DFT results

| compound | space group | system | theory | remark | result |
|---|---|---|---|---|---|
| Zn5Ag2Ir | C2/m, monoclinic | neutral silver vacancy (V_Ag), 32-atom simulation cell | r²SCAN | - | density of states within about 0.4 eV of the Fermi level 0.290 states/eV per atom |
| Fe5AlV2 | C222, orthorhombic | - | GGA-PBEsol | doubtful | density of states within about 0.4 eV of the Fermi level 0.955 states/eV per atom; spin polarisation near the Fermi level -40.70 %; largest spin moment on one atom 2.100 μB |
| ordered Zr0.5Ti0.5Se1.25Te0.75 | P1, triclinic | bismuth on the tellurium site (Bi_Te) (site 2 of 3), site fraction 1/9 | MVS | - | density of states within about 0.4 eV of the Fermi level 0.433 states/eV per atom |
| AlRhRuTi | F-43m, cubic | - | HSE | - | density of states within about 0.4 eV of the Fermi level 0.034 states/eV per atom |